## Ba3SrO4 (Pm-3m)
r2SCAN results
wavenumber of the lowest-lying optical phonon at the Brillouin zone centre (negative if imaginary): -78.52 1/cm
average ε_∞: 3.800
directionally averaged long-wavelength refractive index: 1.949
signed birefringence (n_ε − n_ω): 0.000